At the ωB97X-D3(BJ) level, the gas-phase protolysis Sc(Me-amd)3 + H2O2 → Sc(Me-amd)2(OOH) + HMe-amd (HMe-amd: N,N'-dimethylacetamidine, Me-amd: N,N'-dimethylacetamidinate) shows a first reactant's reacting Sc–N bond length of 2.18 Å, a Mayer bond order in reactant 1 of the Sc–N bond involved in the reaction of 0.99, a Hirshfeld charge q_Sc in reactant 1 of 0.50 e, an internuclear distance of the reacting H–O bond in the second reactant of 0.97 Å and a Mayer bond order of the reacting H-O bond in the second reactant of 0.98.
According to ωB97X-D3(BJ), the TS‡ of the gas-phase silylation Si₂H₆ + Sc(N(CH₃)₂)3 → SiH₃N(CH₃)₂ + Sc(N(CH₃)₂)2(SiH₃) (singlet path, step 2 of 2) has a Sc–N distance (bond broken in the reaction) of 2.19 Å, a MBO(Sc–N) for the bond broken during the reaction of 0.41, a length of the Si-Si bond cleaved in the reaction of 2.49 Å, a Mayer bond index of the scissile Si–Si bond of 0.70, a distance between the Sc and Si atoms that become bonded in the reaction of 2.71 Å and a scandium-silicon bond order from Mayer analysis for the bond that the reaction forms of 0.43.
According to B3LYP-D4/C-PCM, the first transition state in the aqueous cleavage of the Sc-N bond of Sc(OH)2(H2O)-NHSc(OH)2(H2O) (a cluster model of ScN) by H2O2 (keeping its O-O bond) (3 further explicit waters, etchant at 1 mol/L, a path on which the metal first binds the new group; at this point: Sc-O forms and H transfer) has a r(Sc–N_leaving) of 2.180 Å, an absolute value of the imaginary frequency of 118 cm⁻¹, a d(Sc–O) of the forming bond of 2.760 Å and an angle between the forming bond and the leaving-group bond of 74 deg.
At the ωB97X-D3(BJ) level, the gas-phase ligand exchange Sc(Me-amd)Cp2 + SiH2Cl2 → ScCp2Cl + SiH2ClN(C(CH3)(NCH3))(CH3) (Me-amd: N,N'-dimethylacetamidinate) shows a first reactant's reacting Sc–N bond length of 2.18 Å, a Mayer bond order in reactant 1 of the Sc–N bond involved in the reaction of 1.16, a Hirshfeld charge q_Sc in reactant 1 of 0.42 e, an internuclear distance of the reacting Si–Cl bond in the second reactant of 2.04 Å, a Mayer bond order of the reacting Si-Cl bond in the second reactant of 1.18 and a Hirshfeld charge on Si in the second reactant of 0.35 e.
According to ωB97X-D3(BJ), the product complex (PC) of the gas-phase protolysis reaction Sc(N(CH₃)₂)3 + HI → Sc(N(CH₃)₂)2I + HN(CH₃)₂ (singlet) has a Sc–N distance (bond broken in the reaction) of 2.28 Å, a MBO(Sc–N) for the bond broken during the reaction of 0.38, a H–I distance (bond broken in the reaction) of 3.59 Å, a MBO(H–I) for the bond broken during the reaction of 0.00, a distance between the Sc and I atoms that become bonded in the reaction of 2.74 Å and a scandium-iodine bond order from Mayer analysis for the bond that the reaction forms of 0.89.
At the ωB97X-D3(BJ) level, gaseous Sc(NMe2)3 (name: tris(dimethylamido)scandium) shows a centre-to-ligand Sc–N distance of 2.002 Å and an angle N-Sc-N of 120 deg.